Calculated properties

Crystal & Symmetry & System & measured & Functional & Remark & Result \\
\hline
cubic Mg$_3$Zn$_5$Ge$_4$ & P-43m, cubic & - & - & LDA & - & density of states within about 0.4 eV of the Fermi energy 0.161 states/eV per atom; highest phonon frequency at q = 0 for the cell used in the calculation 281.4 cm^-1 \\
monoclinic Cu$_2$GaS$_3$ & Cm, monoclinic & - & - & PBEsol & - & density of states within about 0.4 eV of the Fermi energy 0.476 states/eV per atom; highest phonon frequency at q = 0 for the cell used in the calculation 362.8 cm^-1 \\
monoclinic Y$_4$Ga$_3$Si & Cm, monoclinic & - & - & PBEsol & doubtful: it relaxed to a cell whose proportions differ from the given one's by over 8% & density of states within about 0.4 eV of the Fermi energy 0.730 states/eV per atom; Hill-averaged shear modulus G$_H$ 53.53 GPa; VRH Young's modulus 130.9 GPa; highest phonon frequency at q = 0 for the cell used in the calculation 292.6 cm^-1; ΔH$_{mix}$ relative to YGa (Cmcm) and YSi (Cmcm) -10.96 meV per atom; Poisson's ratio (Voigt–Reuss–Hill average) 0.223 \\
cubic Pd$_4$Al$_3$In$_5$ & P-43m, cubic & - & - & WC & - & density of states within about 0.4 eV of the Fermi energy 0.397 states/eV per atom \\
orthorhombic PtGe (platinum monogermanide) & Imm2, orthorhombic & - & - & r²SCAN+SOC & - & density of states within about 0.4 eV of the Fermi energy 0.434 states/eV per atom \\
orthorhombic La$_2$NiPd$_3$As$_4$ & C222, orthorhombic & - & - & r2SCAN & - & density of states within about 0.4 eV of the Fermi energy 0.372 states/eV per atom; highest phonon frequency at q = 0 for the cell used in the calculation 217.6 cm^-1; ΔH$_{mix}$ relative to LaNi$_2$As$_2$ (I4/mmm) and LaPd$_2$As$_2$ (I4/mmm) 16.08 meV per atom \\
monoclinic Nb$_2$CSeTe & Cm, monoclinic & - & - & r²SCAN+D3(BJ) & - & density of states within about 0.4 eV of the Fermi energy 0.236 states/eV per atom; highest phonon frequency at q = 0 for the cell used in the calculation 593.0 cm^-1 \\
orthorhombic Ag$_8$In$_3$Sn & Imm2, orthorhombic & - & - & PBEsol & - & density of states within about 0.4 eV of the Fermi energy 0.277 states/eV per atom; Hill-averaged shear modulus G$_H$ 29.13 GPa; VRH Young's modulus 79.10 GPa; highest phonon frequency at q = 0 for the cell used in the calculation 159.9 cm^-1; ΔH$_{mix}$ relative to Ag$_2$In (Cmcm) and Ag$_2$Sn (Cmcm) -3.003 meV per atom; Poisson's ratio (Voigt–Reuss–Hill average) 0.358 \\
tetragonal MnNi$_4$ & I4/m, tetragonal & - & Ni0.8Mn0.2 (alloy): ordered moment 0.98 μB (for Mn, 96 K, in 20 kOe field, neutron diffuse scattering) & PBEsol+SOC & - & density of states within about 0.4 eV of the Fermi energy 1.381 states/eV per atom; maximum local spin moment 3.116 μ_B; maximum absolute m$_{orb}$ over all atomic sites 0.038 μ_B \\
rhombohedral SnTi$_2$Se$_6$ & R-3, rhombohedral & - & - & rSCAN & - & density of states within about 0.4 eV of the Fermi energy 0.267 states/eV per atom \\
tetragonal Mn$_3$PtP & P-4m2, tetragonal & - & - & PBEsol+SOC & - & density of states within about 0.4 eV of the Fermi energy 0.820 states/eV per atom; maximum local spin moment 2.959 μ_B; maximum absolute m$_{orb}$ over all atomic sites 0.019 μ_B \\
cubic Pd$_4$Al$_3$Ga & Im-3m, cubic & - & - & PBEsol & - & density of states within about 0.4 eV of the Fermi energy 0.314 states/eV per atom; highest phonon frequency at q = 0 for the cell used in the calculation 282.7 cm^-1; ΔH$_{mix}$ relative to PdAl (Pm-3m) and PdGa (Pm-3m) 2.921 meV per atom \\
tetragonal HfTi$_3$Ta$_4$Ge$_4$ & I4mm, tetragonal & - & - & LDA & - & density of states within about 0.4 eV of the Fermi energy 0.579 states/eV per atom \\
hcp silver & - & - & Ag (Fm-3m): plasma energy 9 eV (approximate, Drude plasma energy), plasma energy 9.01 eV, plasma energy 8.81 eV & PBEsol & - & density of states within about 0.4 eV of the Fermi energy 0.276 states/eV per atom; intraband plasma frequency ω$_p$ (isotropic average) 9.049 eV; unscreened plasma energy in the basal plane 9.030 eV; intraband plasma frequency ω$_p$ (E ∥ c) 9.089 eV; ρ$_{0λ}$ averaged over transport directions 8.212 10⁻¹⁶ Ω m²; basal-plane ρλ 8.003 10⁻¹⁶ Ω m² \\
monoclinic Ba$_2$AlTe$_4$ & P2$_1$/m, monoclinic & - & - & r2SCAN & - & density of states within about 0.4 eV of the Fermi energy 0.083 states/eV per atom \\
trigonal Sn$_3$Ge$_8$C & P3m1, trigonal & - & - & LDA & - & density of states within about 0.4 eV of the Fermi energy 0.178 states/eV per atom; Hill-averaged shear modulus G$_H$ 35.54 GPa; VRH Young's modulus 90.65 GPa; elastic stiffness coefficient c$_{11}$ 109.4 GPa; elastic stiffness coefficient c$_{12}$ 51.94 GPa; elastic stiffness coefficient c$_{13}$ 30.22 GPa \\
trigonal HfMo$_3$S$_6$Te$_2$ & P3m1, trigonal & - & - & BEEF-vdW & - & density of states within about 0.4 eV of the Fermi energy 0.215 states/eV per atom \\
monoclinic Ba$_2$SrAu$_3$O$_6$ & C2/m, monoclinic & - & - & LDA & - & density of states within about 0.4 eV of the Fermi energy 1.035 states/eV per atom; ΔH$_{mix}$ relative to BaAuO$_2$ (R-3m) and SrAuO$_2$ (R-3m) 1.379 meV per atom \\
L10 CoPd & - & - & CoPd (phase not stated): ordered moment 2 μB (for Co, neutron diffraction) & PBEsol+SOC & not the ground state & density of states within about 0.4 eV of the Fermi energy 1.981 states/eV per atom; maximum local spin moment 1.698 μ_B; maximum absolute m$_{orb}$ over all atomic sites 0.121 μ_B \\
orthorhombic Mg$_2$Sc$_4$Pd$_3$Zn$_3$ & Imm2, orthorhombic & - & - & HSE06 & - & density of states within about 0.4 eV of the Fermi energy 0.461 states/eV per atom \\
tetragonal ZrTiClF$_5$ & I4mm, tetragonal & - & - & vdW-DF-C09 & not the ground state & density of states within about 0.4 eV of the Fermi energy 0.435 states/eV per atom; spin polarization near E$_F$ 94.03 %; maximum local spin moment 1.515 μ_B \\
MgIn3Ga2O8 & Imm2 & - & - & r2SCAN & - & density of states within about 0.4 eV of the Fermi energy 0.093 states/eV per atom; highest phonon frequency at q = 0 for the cell used in the calculation 593.9 cm^-1; ΔH$_{mix}$ relative to MgGa$_5$O$_8$ (F-43m) and MgIn$_5$O$_8$ (F-43m) 17.33 meV per atom \\
Mo2Ru2CoIrSi6 & Fmm2 & +3.6% shear strain between [010] and [001] & - & HISS & - & density of states within about 0.4 eV of the Fermi energy 0.294 states/eV per atom; energy difference ΔE with respect to the unstrained lattice 3.243 meV per atom; shear stress τ 2.017 GPa \\
orthorhombic Ba$_6$SrCa$_2$Zn$_3$ & Cmm2, orthorhombic & - & - & WC & - & density of states within about 0.4 eV of the Fermi energy 1.195 states/eV per atom \\